Simulation summary

HgZnSnSeS₃ (P1, No. 1) / PBEsol / calculated energy gap: 1.02 eV
TiAl (P6̄m2, No. 187), Zr atom occupying a Ti lattice site, 1 in every 18 substituted / PBE (remark: doubtful: it includes the strain energy of another functional's geometry) / substitution energy: 0.11 eV
MgZnO2 (C2/m) / PBEsol / minimum nearest-neighbour distance: 2.098 Å
CdAlGaSe₄ (I4̄, No. 82) / PBEsol / mean high-frequency relative permittivity: 7.195 / long-wavelength refractive index n_∞ averaged over polarisation directions: 2.682 / optical birefringence (extraordinary minus ordinary): -0.018
BiSb₃Se₃Te₃ (Cm, No. 8) / PET-OMat-S+D3(BJ) (machine-learned potential) / softest optical mode frequency at q = 0 (negative if unstable): 43.00 cm^-1
GaAlO₃ (Cm, No. 8) / MACE-MPA-0+D3(BJ) (machine-learned potential) / mean atomic volume: 10.1 A^3/atom
Co₂InSb (100) surface (C2/m, No. 12), slab thickness = 6.0 Å / PBE / density of states within about 0.2 eV of the Fermi energy: 1.055 states/eV per atom
ZrTi₃Pd₄Sn₄ (P4̄3m, No. 215) / r²SCAN / theoretical density: 7.810 g/cm^3 / average nearest-neighbor distance ⟨d_NN⟩: 2.684 Å / lattice parameter along the a axis: 6.226 Å / mean nearest-neighbour (NN) distance of titanium for a coordination number of 4: 2.684 Å / mean nearest-neighbour (NN) distance of zirconium for a coordination number of 4: 2.734 Å
rutile GeO₂, neutral vacant Ge site, 24-atom host supercell / PBE / total spin magnetic moment of the cell: 3.969 μ_B / largest atomic spin magnetic moment: 0.509 μ_B
TiTaN₂ (P3̄m1, No. 164) / PBE / lattice parameter along the a axis: 2.935 Å / lattice parameter c: 5.594 Å
Al (Fm3̄m, No. 225) / r²SCAN / density of states within about 0.2 eV of the Fermi energy: 0.367 states/eV per atom
Mo2SSe3 (P-3m1), Nb substituting for Mo (next to 3 S and 3 Se), 1 in 12 / PBE+D3(BJ) / calculated largest eigenvalue gap in the neighborhood of the Fermi level: 0.223 eV / calculated highest occupied to lowest unoccupied eigenvalue gap: 0.000 eV
Ni₂Pt₆GeSi₃ (Pm, No. 6) / PET-OMat-S (machine-learned potential) / G_VRH: 31.63 GPa / Young's modulus (Voigt–Reuss–Hill average): 89.44 GPa / Γ-point frequency of the computational cell's topmost phonon branch: 423.9 cm^-1 / Voigt-Reuss-Hill Poisson ratio ν_VRH: 0.414 / longitudinal sound speed in the polycrystalline material: 3.966 km s⁻¹ / polycrystalline shear wave velocity: 1.520 km s⁻¹
W₂MoS₃Se₃ (Cm, No. 8), nanosheet, 2-layer stack / LDA / energy of cleavage: 0.33 J m⁻²
Ta₂WMoS₈ (P1, No. 1), P atom occupying a S lattice site (site 2 of 8), 1 in every 16 substituted / PBE+D3(BJ) / lattice parameter along the a axis: 3.237 Å / b lattice parameter: 5.604 Å / lattice parameter c: 12.37 Å / mean dopant–neighbour distance over the 3 closest atoms: 2.450 Å / atomic volume change ΔΩ/Ω_0: -0.553 %
HfSnO₄ (010) surface (Cmmm, No. 65), slab thickness = 10.3 Å / PBE / surface energy: 1.21 J m⁻²
Mg₂Zn₂SeTe₃ (Pm, No. 6), Sb atom occupying a Te lattice site (site 3 of 3), +2% biaxial strain in the (001) plane ({0001} of the parent hexagonal lattice), 1 in 12 substituted / LDA (remark: doubtful: it includes the strain energy of another functional's geometry) / substitution energy: 2.14 eV
GaAlNAs (112̄0) surface (R3m, No. 160), slab thickness = 7.1 Å / revPBE / CBM depth below vacuum: 3.84 eV
Ga₂AlAs₂Sb (100) surface (Pmn2₁, No. 31), slab thickness = 4.1 Å / vdW-DF-C09 / CBM depth below vacuum: 3.57 eV
Li₃Ag₂ (110) surface (P4/mmm, No. 123), slab thickness = 8.9 Å / r²SCAN / work function: 3.36 eV
In₂GaAlP₄ (Cm, No. 8), C atom occupying a P lattice site (site 4 of 8), doped with 6.25% carbon / PBE / calculated largest eigenvalue gap in the neighborhood of the Fermi level: 1.154 eV / calculated highest occupied to lowest unoccupied eigenvalue gap: 0.000 eV; vs lab value: undoped Al0.25Ga0.25In0.5P (alloy, F-43m): band gap = 2.25 eV (disordered alloy, at direct-indirect crossover composition)
Ge₂BiSbTe₅ (Cm, No. 8) / PET-OMat-S (machine-learned potential) / mean atomic volume: 33.3 A^3/atom
B₄N₃P (R3̄m, No. 166), nanosheet, 5-layer stack / HSE06@PBE / calculated smallest valence-to-conduction band gap at the same k-point: 4.053 eV
HfS₂, nanosheet / HSE06@PBE / calculated energy gap: 2.06 eV
SnSi₄CGe₄ (100) surface (Imm2, No. 44), slab thickness = 3.8 Å / PBE (remark: doubtful) / work function: 4.39 eV
Pb3Sn2S2Se3 (R-3m), (11-20) surface, 8.6 Å film / PBE / calculated energy gap: 1.04 eV
rocksalt PbS (110) surface, slab thickness = 8.5 Å / HSE06 / calculated smallest valence-to-conduction band gap at the same k-point: 2.128 eV; vs lab value: bulk PbS (rocksalt, Fm-3m): smallest direct gap = 0.41 eV (300 K, direct)
NiGa₂S₄ (P3̄m1, No. 164) / vdW-DF-cx (remark: doubtful: the smearing may have much effect on the result) / net spin moment: 0.21 μ_B/atom
β-WP₂ (010) surface, slab thickness = 11.2 Å / RPBE / density of states within about 0.2 eV of the Fermi energy: 0.367 states/eV per atom
MnNiTi2O6 (R3), Ga substituting for Ti (site 1 of 2), 1 in 8 / PBEsol (remark: not the ground state) / lattice parameter along the a axis: 5.028 Å / lattice parameter c: 13.81 Å / mean dopant–neighbour distance over the 6 closest atoms: 2.029 Å / atomic volume change ΔΩ/Ω_0: -0.774 %
ordered SnS₁.₇₅Se₀.₂₅ (Pm, No. 6), nanosheet, 1-layer / PBE+D3(BJ) / energy of cleavage: 0.33 J m⁻²
AlVC₂ (P3m1, No. 156), W atom occupying a vanadium lattice site (5-fold site), 1 in every 8, with +2% equibiaxial strain parallel to (0001) in the ordered crystal's frame / PBEsol / lattice parameter along the a axis: 3.465 Å / lattice parameter c: 8.336 Å / mean dopant–neighbour distance over the 5 closest atoms: 2.040 Å / atomic volume change ΔΩ/Ω_0: 0.758 %